Within DFT-r2SCAN, monoclinic Sr2VO(PO4)2 (space group Cc) is found to have a bulk modulus of 106 GPa.
KCuHf2Se5 (space group Cmcm) was studied in DFT-r2SCAN, where its bulk modulus equals 27 GPa.
monoclinic YScSi2O7 (space group C2) was studied in DFT-r2SCAN, where its bulk modulus equals 155 GPa.
tetragonal Sc4SnTe3 (space group I4/mmm) was studied in r²SCAN+rVV10, where its bulk modulus equals 68 GPa.
Within r²SCAN+rVV10, orthorhombic La3Zn11 (space group Immm) is found to have a bulk modulus of 75 GPa.
monoclinic Pr2Ni5B4 (space group C2/m) was studied in DFT-r2SCAN, where its bulk modulus equals 154 GPa.
Within r²SCAN+rVV10, rhombohedral Hg2TeSe (space group R3m) is found to have a bulk modulus of 47 GPa.
Within r²SCAN+rVV10, monoclinic Y6GaSe5 (space group C2/m) is found to have a bulk modulus of 78 GPa.
Within DFT-r2SCAN, orthorhombic ScHf3N (space group Pmn2_1) is found to have a bulk modulus of 120 GPa.
orthorhombic gadolinium chromite was studied in r²SCAN+U+rVV10, where its bulk modulus equals 208 GPa.
orthorhombic Nb5Re (space group Cmmm) was studied in DFT-r2SCAN, where its bulk modulus equals 205 GPa.
Within DFT-r2SCAN, tetragonal HfTiAl6 (space group P4/mmm) is found to have a bulk modulus of 115 GPa.
Within DFT-r2SCAN, tetragonal La2TiPd9 (space group P4/mmm) is found to have a bulk modulus of 136 GPa.
orthorhombic DyCu7Al5 (space group Imm2) was studied in DFT-r2SCAN, where its bulk modulus equals 118 GPa.
CdZn2Te3 (space group Imm2) was studied in r²SCAN+rVV10, where its bulk modulus equals 49 GPa.
triclinic lithium ditungstate (space group P-1) was studied in r²SCAN+rVV10, where its bulk modulus equals 65 GPa.